Computed values

At the r2SCAN with spin-orbit coupling level, IrLiMgSn [F-43m] shows a r2SCAN+SOC band gap of 0.00 eV.
At the r2SCAN with spin-orbit coupling level, Pb3SnTe4 [Pm-3m] shows a r2SCAN+SOC band gap of 0.00 eV.
According to r2SCAN with spin-orbit coupling, Ga8SbAs7 [P-42m] has a r2SCAN+SOC band gap of 0.67 eV.
According to r2SCAN with spin-orbit coupling, In2GeS [I-42d] has a r2SCAN+SOC band gap of 0.39 eV.